{"compound": "B1 GaN", "system": "under uniaxial strain of +0.8% in the [111] direction", "method": "PET-MAD-S 1.6+D3(BJ) (machine-learned potential)", "total energy per atom referenced to zero strain [meV/atom]": 0.894, "axial stress under uniaxial loading (tensile positive) [GPa]": 3.988}
{"compound": "NbZrSi2O8", "space_group": "I-4m2", "system": "under uniaxial strain of +2.4% in the [001] direction", "method": "PET-OMat-S (machine-learned potential)", "total energy per atom referenced to zero strain [meV/atom]": 6.781, "axial stress under uniaxial loading (tensile positive) [GPa]": 7.887}
{"compound": "BN", "space_group": "P-6m2", "system": "under uniaxial strain of +1.5% in the [11-20] direction", "method": "GFN1-xTB (tight binding)", "total energy per atom referenced to zero strain [meV/atom]": 4.870, "axial stress under uniaxial loading (tensile positive) [GPa]": 11.15}
{"compound": "Mg2ZnO3", "space_group": "P-3m1", "system": "biaxially strained by -2% in the (0001) plane", "method": "LDA", "total energy per atom referenced to zero strain [meV/atom]": 9.802, "average in-plane normal stress (+ tensile, − compressive) [GPa]": -8.608}
{"compound": "WSeTe", "system": "nanosheet, biaxial in-plane strain ε = +4.8%", "method": "r2SCAN", "total energy per atom referenced to zero strain [meV/atom]": 58.37, "mean normal membrane stress (tension positive) [N/m]": 5.274}
{"compound": "Li2TaNbO6", "space_group": "R3", "system": "+0.75% biaxial strain in the (0001) plane", "method": "PBE", "total energy per atom referenced to zero strain [meV/atom]": 0.572, "average in-plane normal stress (+ tensile, − compressive) [GPa]": 1.586}
{"compound": "InAl2P3", "space_group": "Cmc21", "system": "biaxially strained by -1.5% in the (001) plane", "method": "CHGNet 0.3.0 (machine-learned potential)", "total energy per atom referenced to zero strain [meV/atom]": 1.636, "average in-plane normal stress (+ tensile, − compressive) [GPa]": -0.804}
{"compound": "MnFeGe", "space_group": "P63/mmc", "system": "+0.5% biaxial strain in the (0001) plane", "method": "CHGNet 0.3.0 (machine-learned potential)", "total energy per atom referenced to zero strain [meV/atom]": 0.563, "average in-plane normal stress (+ tensile, − compressive) [GPa]": 1.472}
{"compound": "RbLiTa2O6", "space_group": "Amm2", "system": "biaxially strained by -3% in the (001) plane, cell otherwise fixed", "method": "PET-MAD-S 1.6 (machine-learned potential)", "total energy per atom referenced to zero strain [meV/atom]": 32.27, "average in-plane normal stress (+ tensile, − compressive) [GPa]": -14.54}
{"compound": "Ga2AlN3", "space_group": "P3m1", "system": "biaxially strained by -0.8% in the (10-10) plane", "method": "PET-MAD-S 1.6 (machine-learned potential)", "total energy per atom referenced to zero strain [meV/atom]": 1.717, "average in-plane normal stress (+ tensile, − compressive) [GPa]": -3.182}
{"compound": "YScSi2O7", "space_group": "C2", "system": "biaxially strained by +1.6% in the (100) plane, cell otherwise fixed", "method": "PET-OMAD-S (machine-learned potential)", "total energy per atom referenced to zero strain [meV/atom]": 5.750, "average in-plane normal stress (+ tensile, − compressive) [GPa]": 4.605}
{"compound": "BiSbTe3", "space_group": "R3m", "system": "under uniaxial strain of +1.5% in the [1-100] direction", "method": "PBE+D3", "total energy per atom referenced to zero strain [meV/atom]": 1.131, "axial stress under uniaxial loading (tensile positive) [GPa]": 0.779}
{"compound": "Mg2SnSiN4", "space_group": "I-4", "system": "biaxially strained by -2% in the (001) plane", "method": "SevenNet-l3i5 (machine-learned potential)", "total energy per atom referenced to zero strain [meV/atom]": 5.322, "average in-plane normal stress (+ tensile, − compressive) [GPa]": -3.495}
{"compound": "In3GaPAs3", "space_group": "Pmm2", "system": "under uniaxial strain of -0.75% in the [100] direction", "method": "PET-OMat-S (machine-learned potential)", "total energy per atom referenced to zero strain [meV/atom]": 0.356, "axial stress under uniaxial loading (tensile positive) [GPa]": -0.566}
{"compound": "2H-Ag", "system": "biaxially strained by +1.5% in the (11-20) plane", "method": "EAM (force field)", "total energy per atom referenced to zero strain [meV/atom]": 3.532, "average in-plane normal stress (+ tensile, − compressive) [GPa]": 2.191}
{"compound": "InGaSSe", "system": "nanosheet, biaxial in-plane strain ε = +1%", "method": "PET-OMAD-S+D3(BJ) (machine-learned potential)", "total energy per atom referenced to zero strain [meV/atom]": 1.583, "mean normal membrane stress (tension positive) [N/m]": 0.812}
{"compound": "ScGaO3", "space_group": "P63/mmc", "system": "-1% biaxial strain in the (0001) plane", "method": "PET-OMat-S (machine-learned potential)", "total energy per atom referenced to zero strain [meV/atom]": 2.100, "average in-plane normal stress (+ tensile, − compressive) [GPa]": -3.028}
{"compound": "ScMn2Sb2", "space_group": "P-3m1", "system": "-2.4% biaxial strain in the (0001) plane", "method": "MACE-MPA-0 (machine-learned potential)", "total energy per atom referenced to zero strain [meV/atom]": 6.037, "average in-plane normal stress (+ tensile, − compressive) [GPa]": -1.844}
{"compound": "W2Mo5N7", "space_group": "P-6m2", "system": "biaxially strained by +2% in the (0001) plane", "method": "PET-MAD-S 1.6 (machine-learned potential)", "total energy per atom referenced to zero strain [meV/atom]": 12.39, "average in-plane normal stress (+ tensile, − compressive) [GPa]": 9.585}
{"compound": "SnMoS4", "space_group": "P-6m2", "system": "biaxially strained by -1% in the (0001) plane", "method": "PBE+D3(BJ)", "total energy per atom referenced to zero strain [meV/atom]": 3.133, "average in-plane normal stress (+ tensile, − compressive) [GPa]": -2.484}
{"compound": "ZrHfGeN", "space_group": "R3m", "system": "uniaxial ε_[0001] = +3%, ε⊥ = 0", "method": "PET-OMat-S (machine-learned potential)", "total energy per atom referenced to zero strain [meV/atom]": 8.433, "axial stress under uniaxial loading (tensile positive) [GPa]": 5.507}
{"compound": "LuTiO3Cl", "space_group": "C2/m", "system": "biaxially strained by +0.8% in the (010) plane", "method": "PET-MAD-S 1.6 (machine-learned potential)", "total energy per atom referenced to zero strain [meV/atom]": 0.867, "average in-plane normal stress (+ tensile, − compressive) [GPa]": 1.187}
{"compound": "TaSi3C4", "space_group": "P3m1", "system": "under uniaxial strain of +1.5% in the [11-20] direction", "method": "PET-MAD-S 1.6 (machine-learned potential)", "total energy per atom referenced to zero strain [meV/atom]": 2.957, "axial stress under uniaxial loading (tensile positive) [GPa]": 5.584}
{"compound": "Hf4Ti3N7", "space_group": "R-3m", "system": "uniaxial ε_[0001] = +4.5%, ε⊥ = 0", "method": "MACE-MPA-0 (machine-learned potential)", "total energy per atom referenced to zero strain [meV/atom]": 27.45, "axial stress under uniaxial loading (tensile positive) [GPa]": 17.33}
{"compound": "PbTe", "space_group": "P63/mmc", "system": "biaxially strained by -4.5% in the (0001) plane, cell otherwise fixed", "method": "GFN1-xTB (tight binding)", "total energy per atom referenced to zero strain [meV/atom]": 76.42, "average in-plane normal stress (+ tensile, − compressive) [GPa]": -9.813}
{"compound": "MnNi4Co5", "space_group": "P3m1", "system": "under uniaxial strain of -1.5% in the [1-100] direction", "method": "PET-OMat-S (machine-learned potential)", "total energy per atom referenced to zero strain [meV/atom]": 1.947, "axial stress under uniaxial loading (tensile positive) [GPa]": -3.848}
{"compound": "GeSi2", "space_group": "Cm", "system": "under uniaxial strain of +1% in the [010] direction", "method": "Tersoff (force field)", "total energy per atom referenced to zero strain [meV/atom]": 0.913, "axial stress under uniaxial loading (tensile positive) [GPa]": 1.423}
{"compound": "Mg2GeSiN4", "space_group": "Pc", "system": "under uniaxial strain of +3.6% in the [100] direction", "method": "PET-OMAD-S (machine-learned potential)", "total energy per atom referenced to zero strain [meV/atom]": 11.22, "axial stress under uniaxial loading (tensile positive) [GPa]": 9.088}
{"compound": "Ta4S3Se5", "space_group": "Pm", "system": "biaxially strained by +1% in the (001) plane, cell otherwise fixed", "method": "PBE+D3(BJ)", "total energy per atom referenced to zero strain [meV/atom]": 2.462, "average in-plane normal stress (+ tensile, − compressive) [GPa]": 2.228}
{"compound": "CrSb2", "space_group": "Fdd2", "system": "+3% biaxial strain in the (010) plane", "method": "PET-OMat-S (machine-learned potential)", "total energy per atom referenced to zero strain [meV/atom]": 12.82, "average in-plane normal stress (+ tensile, − compressive) [GPa]": 2.802}
{"compound": "Si3Ge2Sn", "space_group": "Imm2", "system": "biaxially strained by +2.4% in the (001) plane", "method": "PBEsol", "total energy per atom referenced to zero strain [meV/atom]": 10.01, "average in-plane normal stress (+ tensile, − compressive) [GPa]": 2.846}
{"compound": "CGeSi4", "space_group": "Imm2", "system": "-1.5% uniaxial strain along [100]", "method": "SevenNet-l3i5 (machine-learned potential)", "remark": "doubtful: it relaxed to a cell whose proportions differ from the given one's by over 8%", "total energy per atom referenced to zero strain [meV/atom]": 1.406, "axial stress under uniaxial loading (tensile positive) [GPa]": -1.727}